Computed values

| compound | symmetry | case | functional | remark | result | experiment |
|---|---|---|---|---|---|---|
| FeF2 | C2/m | (110) surface, 9.2 Å film | WC | not the ground state; doubtful: it includes the strain energy of another functional's geometry | surface formation energy 0.36 J/m² | - |
| Hf4TiC2N3 | Immm | (001) facet, 7.9 Å thick | HSE06 | - | E_vac − EF 3.43 eV | - |
| cubic gadolinium oxide | - | Hf substitutional on Gd (site 1 of 2), substituted fraction x = 1/16 | HSE06 | - | calculated maximum bandgap in the neighbourhood of the Fermi energy 4.734 eV; calculated E_LUMO − E_HOMO 0.000 eV | undoped Gd2O3 (Ia-3): band gap = 5.2 eV |
| Sr2Pd4As3 | C2 | neutral B interstitial, 36-atom supercell | HSEsol | doubtful | density of states N(E) averaged over approximately EF ± 0.4 eV 0.261 states/eV per atom | - |
| Rb2SrSn2Se4 | C2/m | (010) facet, 6.3 Å thick | r²SCAN+D3(BJ)-ATM | - | calculated band-gap energy 1.93 eV | - |
| TiTaWRu | P4mm | (110) facet, 8.9 Å thick | HSE06 | - | calculated band-gap energy 0.00 eV | - |
| ordered Ta0.5Nb0.5W3 | Imm2 | - | BEEF-vdW | - | calculated band-gap energy 0.00 eV | - |
| MnAu5Cu | P4/mmm | neutral Mn-site vacancy, 28-atom supercell | PBEsol | - | density of states N(E) averaged over approximately EF ± 0.4 eV 0.274 states/eV per atom; spin polarisation of the electronic states near the Fermi level 1.83 %; net magnetic moment of the simulation cell (spin only) 14.05 μ_B; maximum site-projected spin moment 4.249 μ_B | - |
| full-Heusler Co2FeAl | - | Ru substitutional on Co, doped with 6.25% ruthenium | HSE06 | doubtful: the cells may be in different spin or electronic states, so their differences needn't come from the stated change | density of states N(E) averaged over approximately EF ± 0.4 eV 0.318 states/eV per atom; spin polarisation of the electronic states near the Fermi level -11.85 %; net magnetic moment of the simulation cell (spin only) 44.13 μ_B; maximum site-projected spin moment 3.256 μ_B | - |
| MgZrNi2 | Amm2 | (010) facet, 5.0 Å thick | SevenNet-0 (machine-learned potential) | - | surface formation energy 1.63 J/m² | - |
| rutile-type iridium oxide | - | - | mBEEF | - | density of states N(E) averaged over approximately EF ± 0.4 eV 0.467 states/eV per atom | - |
| GdPd2Si | Pnma | (100) facet, 11.0 Å thick | HSE06 | - | magnetic moment 1.84 μB per atom | - |
| Na2Nb2Se3S | P3m1 | - | DD-RSH-CAM | - | calculated maximum bandgap in the neighbourhood of the Fermi energy 0.966 eV; calculated E_LUMO − E_HOMO 0.966 eV | - |
| Ca4Pd2Au | R-3m | neutral Pd-site vacancy, 28-atom simulation cell, with respect to the elemental phases | SevenNet-l3i5 (machine-learned potential) | - | formation enthalpy 1.40 eV | - |
| FeIr2Pt | I-4m2 | Mn substitutional on Fe, substituted fraction x = 1/8 | PBEsol | - | energy of substitution -0.32 eV | - |
| HgBa2CuO4 | P4/mmm | neutral antisite Hg on the Ba sublattice, 32-atom simulation cell, with respect to the elemental phases | r2SCAN | - | formation enthalpy 6.59 eV | - |
| TaRu2In | P4/mmm | Sn substitutional on In, substituted fraction x = 1/8 | MACE-MPA-0+D3(BJ) (machine-learned potential) | - | energy of substitution -0.06 eV | - |
| Zr4CN3 | P4/mmm | (110) facet, 11.5 Å thick | HSE06 | doubtful: it includes the strain energy of another functional's geometry | surface formation energy 1.62 J/m² | - |
| Ti4RuNi3Si4 | Pm | - | HSE06 | - | density of states N(E) averaged over approximately EF ± 0.4 eV 0.464 states/eV per atom | - |
| monoclinic hafnium oxide | P21/c | Y substitutional on Hf, doped with 12.5% yttrium | PBE0 | - | calculated E_LUMO − E_HOMO 0.000 eV | - |
| MnAuAg | I4mm | (110) facet, 4.7 Å thick | HSE06 | doubtful: it includes the strain energy of another functional's geometry | surface formation energy 0.88 J/m² | - |
| La2Pd2In | P4/mbm | (100) surface, 7.8 Å film | r²SCAN+SOC | doubtful | density of states N(E) averaged over approximately EF ± 0.2 eV 0.667 states/eV per atom | - |
| In2AlSb3 | Pmmn | - | r2SCAN | - | density of states N(E) averaged over approximately EF ± 0.4 eV 0.296 states/eV per atom | - |
| SrCaPb | Pnma | Ga substitutional on Pb, substituted fraction x = 1/8 | r²SCAN+rVV10 | - | calculated E_LUMO − E_HOMO 0.000 eV | - |
| Nb2MoSi2 | P4/mbm | neutral antisite Nb on the Mo sublattice, 30-atom simulation cell, with respect to the elemental phases | SevenNet-l3i5 (machine-learned potential) | - | formation enthalpy -0.16 eV | - |
| Y3Zr2N4 | P-3m1 | W substitutional on Zr, substituted fraction x = 1/8 | MS-PBEl | doubtful: it includes the strain energy of another functional's geometry | energy of substitution 4.01 eV | - |
| C15 NbCo2 | Fd-3m | Rh substitutional on Nb, substituted fraction x = 1/8 | r2SCAN | doubtful: the cells may be in different spin or electronic states, so their differences needn't come from the stated change | density of states N(E) averaged over approximately EF ± 0.4 eV 1.087 states/eV per atom; net magnetic moment of the simulation cell (spin only) 27.84 μ_B | - |
| Sn3Si4C3 | Cm | - | HSE12 | - | density of states N(E) averaged over approximately EF ± 0.4 eV 0.130 states/eV per atom | - |
| Co2PtNi4 | Imm2 | (100) facet, 5.1 Å thick | BEEF-vdW | doubtful: it includes the strain energy of another functional's geometry | surface formation energy 2.19 J/m² | - |
| VMnFeCo | F-43m | (110) facet, 4.0 Å thick | PBEsol | doubtful | E_vac − EF 4.70 eV | - |
| Nb5Te4 | I4/m | As substitutional on Nb (7-fold site), substituted fraction x = 1/15 | PBEsol | - | energy of substitution 1.06 eV | - |
| Mg6TiO8 | Fm-3m | Sb substitutional on Mg, substituted fraction x = 1/24 | r2SCAN | - | cell parameter a 8.500 angstrom; doped-site bond distance d_avg, averaged over the 6 nearest neighbours 2.237 angstrom; relative change in volume per atom 2.620 % | - |